We ran PBEsol on CsScO2 (I-42d) (remark: without LO-TO splitting) and found that its highest zone-center phonon frequency is 745 cm-1. We ran r²SCAN+D4 on IBr (Cmcm, No. 63) (remark: without LO-TO splitting) and found that its highest zone-center phonon frequency is 182 cm-1.